With r²SCAN on HSE06 geometries, we obtain for a nearest-neighbor Ga_Al–V_O pair in theta-Al2O3 in C2/m (charge +1, spin 1/2, on the Al site with 4 O at a mean 1.77 Å and the O site with 3 Al at a mean 1.83 Å, about Cs symmetry, nucleus: Al with 5 O at 1.83 to 1.96 Å, 3.36 Å from the atom with the most spin, mean of 2 alike) (remark: this charge is never the stable one) a quadrupole coupling constant CQ(²⁷Al) of 7.94 MHz and a N↑ − N↓ in the atom's Voronoi cell of 0.071 electrons.